Task: estimate the DD-PBE0 on HSE06 geometries result for nitrogen on the oxygen site neighboring an aluminum vacancy in α-alumina (R-3c) (charge -3, spin 1/2, about C1 symmetry).
Answer: total aluminum spin population 0.01 electrons, total nitrogen spin population 0.88 electrons and total oxygen spin population 0.11 electrons

Q: What does optB88-vdW//rev-vdW-DF2 give for O adatoms on the Ni-terminated (100) surface of δ-Ni2Si (axes b < a < c) (1.05 nm² cell) (remark: not checked against measurements; the surface itself rearranges; may be far too high, as forms that rebuild the surface were set aside)?
A: The E_f per adsorbate at 12.4 nm⁻² (average, referenced to O2(g)) is -2.55 eV and the E_f per adsorbate at 13.4 nm⁻² (average, referenced to O2(g)) is -2.48 eV.

Task: estimate the r²SCAN result for a Zn atom (bonded to 4 O; 3.29 Å from the defect) at an O vacancy (charge +2; the missing O was bonded to 4 In; nearest metals In at 2.2 Å, In at 2.5 Å, In at 2.6 Å, In at 2.6 Å and Zn at 2.9 Å) in amorphous ternary oxide containing indium and zinc in a mole ratio of 1 to 3 (remark: such values missed their lab check; a learned potential made the glass).
Answer: ⁶⁷Zn quadrupole coupling C_Q (eQV_zz/h) -10.1 MHz and electric-field-gradient (EFG) asymmetry η 0.51

Task: estimate the r²SCAN result for Pca2₁ ZrO2 with 3.12% Nb on cation sites and 1.56% N on anion sites (stress-free, one quasi-random Zr31NbO63N cell, uniform polarization reversal through the tetragonal structure) (remark: the same calculation in r2SCAN+rVV10 missed its lab check; real films switch at far lower fields).
Answer: intrinsic coercive field from the maximum slope of the switching path, forward 9.5 MV/cm and backward intrinsic coercive field (maximum-slope estimate from the switching path) 10.0 MV/cm

Task: estimate the r2SCAN with HSE06 band edges result for cobalt at an interstitial site in FeSi-type ruthenium monosilicide (P213) (in the growth that favours it most, with chemical potentials relative to the elements of 0 eV for Co) (remark: an unsure finite-size correction; a lower state may be missing; not checked against measurements).
Answer: formation energy in the +1 charge state with the Fermi level at the valence band maximum 2.80 eV, formation energy in the 0 charge state with the Fermi level at the valence band maximum 3.28 eV, formation energy in the -1 charge state with the Fermi level at the valence band maximum 3.87 eV and defect formation energy at mid-gap 3.17 eV

Task: estimate the r2SCAN-D4//ωB97X-D3(BJ) result for free-electron attachment to vapor-phase SnCl4(NH3) releasing one chlorine atom and leaving SnCl3(NH3)⁻ as a loosely bound adduct of its fragments (remark: not checked against measurements).
Answer: 0 K thermochemical limit for the reaction -0.13 eV

Q: What does r²SCAN give for intermetallic Y4Co3Ga16 (P4/mmm) (r2SCAN structure)?
A: The average Fermi velocity is 5.99 ×10⁵ m/s.

Task: estimate the rev-vdW-DF2//r2SCAN+rVV10 result for the reaction O-H* + Ru(EtCp)2 → O-Ru(EtCp)* + EtCpH (Ru(EtCp)2 = bis(ethylcyclopentadienyl)ruthenium) at a full inhibitor layer of acetylacetone (enol) (bound by Hacac + OH* → C5H7O2* + H2O; 3.3 per nm²) on amorphous HfO2 with 6.7 OH per nm² (1.19 nm² cell) (remark: not checked against measurements; a higher saddle may lie on the way; a surface atom is drawn up, over an unknown barrier; an unconfirmed saddle; one patch of a glass that a learned potential made).
Answer: transition-state energy relative to the separated reactants 3.46 eV and shift of the transition-state energy by the inhibitor, inhibited less uninhibited surface, each at its best site 2.64 eV

Q: What does HISS give for an interstitial O2 molecule in amorphous Ga-Zn oxide (Ga:Zn = 1:2) (at a site beside a void where it rests at charge 0 as a triplet O2 molecule, with O bonded to no metal, and O bonded to Zn at 2.48 Å, Fermi level at the conduction band minimum, against O2 gas) (remark: a learned potential made the glass; not checked against measurements, and a related check on crystals missed; without dispersion; one site in one model; includes a lasting rearrangement of the glass)?
A: The formation energy of the defect in the 0 charge state is 0.23 eV and the formation energy of the defect in the -2 charge state is -2.11 eV.

Task: estimate the GGA-PBEsol result for HfO2 in the monoclinic P21/c phase, Al substituting on 3.12% of cation sites and F on 1.56% of anion sites (stress-free, one quasi-random Hf31AlO63F cell).
Answer: average low-frequency dielectric constant at constant strain 18.0, smallest principal value of ε_r^S (static) 14.9, intermediate principal value of the clamped static dielectric tensor 18.8 and largest principal static dielectric constant at fixed strain 20.3

Task: estimate the r2SCAN+rVV10 result for the reaction O-H* + Hf(NMe2)4 → O-Hf(NMe2)3* + HNMe2 (Hf(NMe2)4 = tetrakis(dimethylamido)hafnium) at a full inhibitor layer of ethanol (bound by EtOH + OH* → C2H5O* + H2O; 4.5 per nm²), less one molecule per cell, on hydroxylated (-111) surface of monoclinic ZrO2, with 4.5 bridging OH groups per nm² (1.33 nm² cell) (remark: not checked against measurements).
Answer: transition-state energy relative to the separated reactants -1.04 eV, activation barrier from the adsorbed state 0.05 eV, shift of the transition-state energy by the inhibitor, inhibited less uninhibited surface, each at its best site 1.44 eV, E(adsorbed products) − E(separated reactants) -2.06 eV and net reaction energy with reactants and products at infinite separation -1.26 eV

Q: What does r²SCAN give for the bound O–vacancy pair, with the vacancy on the Ti site, in titanium nitride (TiN) (Fm-3m) (remark: not checked against measurements)?
A: The log₁₀ c_v for 50% O trapping at 100 °C (c_v in vacancies per host atom) is -11.9, the log₁₀ c_v for 50% O trapping at 400 °C (c_v in vacancies per host atom) is -7.1 and the log₁₀ c_v for 50% O trapping at 800 °C (c_v in vacancies per host atom) is -4.9.

Task: estimate the optB88-vdW//rev-vdW-DF2 result for splitting of CCHCHCHC* into co-products CHCHC* and CHC* on the (0001) face of ruthenium (remark: not checked against measurements).
Answer: ΔE of reaction with adsorbates at infinite separation 0.71 eV

Q: What does r2SCAN+rVV10 give for the reaction Ga-O + H2 → Ga-H + H-O of one molecule with one Ga-O bond in amorphous InGaZnO4 (at one 1.84 Å bond picked for a low product, with the attacked Ga bonded to 4 O, and the leaving O to 2 Ga and 1 Zn at angles of 89° and 96° to the bond) (remark: this method missed its lab check on reaction energies; a learned potential made the glass; other bonds change too; the search is unsure in glasses with a metal; reducing the cations instead may be far more favourable)?
A: The energy of the product minus that of the free molecule plus the empty glass is -0.17 eV.

Task: estimate the ωB97X-D3(BJ) result for the post-reactive complex in the gas-phase abstraction reaction of SiHCl3 with NH2 to give SiCl3 and NH3 (doublet).
Answer: r_Si–H (bond cleaved in the reaction) 2.94 Å, Mayer bond order of the Si–H bond broken in the reaction 0.00, N-H bond distance (bond that forms during the reaction) 1.01 Å and N-H Mayer bond order (bond formed by the reaction) 0.98

Q: What does RPBE//rev-vdW-DF2 give for RhCp(CO)2 adsorbed on Al/Rh-terminated RhAl(110) (remark: the same calculation in rev-vdW-DF2 missed its lab check on binding energies)?
A: The ΔG of adsorption at 200 °C and a pressure of 10 Pa, harmonic adsorbate model is 0.40 eV, the ΔG of adsorption at 300 °C and a pressure of 10 Pa, harmonic adsorbate model is 0.69 eV and the ΔG of adsorption at 400 °C and a pressure of 10 Pa, harmonic adsorbate model is 0.98 eV.